We ran harmonic transition-state theory on rev-vdW-DF2 on the reaction SiH3CH3* → SiH2CH3* + H* on Si-terminated MnP-type RhSi(011) (axes b < a < c) precovered with 4.4 PF3 per nm² (cell cross-section 1.58 nm^2) (remark: this method missed its lab check on clean surfaces' barriers) and found that its log10 of the rate constant of the forward reaction in s⁻¹ at 200 °C is 10.0, its log10 of the rate constant of the forward reaction in s⁻¹ at 300 °C is 10.1, its log10 of the rate constant of the forward reaction in s⁻¹ at 400 °C is 10.2 and its log10 of the reverse rate constant in s⁻¹ at 300 °C, per site at unit coverages is 8.4. We ran PBEsol at r2SCAN's lattice on the boron–copper complex (BGa–CuGa) in ZB gallium monoarsenide (charge -2, Cs symmetry, local vibrational mode: the 2nd highest of 3) and found that its vibrational wavenumber in the harmonic approximation using a cell with 64 sites and a single k point is 490 cm^-1.